Calculations on K2NiF4-type Ba2O4Zr (strained +2.25% in shear between [110] and [001]) with PET-OMAD-S (machine-learned potential) yield a strain energy Es of 1.164 meV atom⁻¹ and a shearing stress (τ) of 1.002 GPa.
Calculations on Ga4PSb3 (#8) ((001) in-plane biaxial strain of -2.4%, no out-of-plane cell relaxation) with MGGAC yield a theoretical bandgap of 0.5 eV.